Simulation summary

* TaGe2 (space group I4/mmm): r2SCAN+SOC average DOS within approximately ±0.2 eV of the Fermi level 0.251 states/eV per atom, mean Fermi velocity ⟨v_F⟩ 8.340 10⁵ m/s
* AlZrZn2 (space group P4/mmm): SOGGA average DOS within approximately ±0.2 eV of the Fermi level 0.471 states/eV per atom, mean Fermi velocity ⟨v_F⟩ 5.747 10⁵ m/s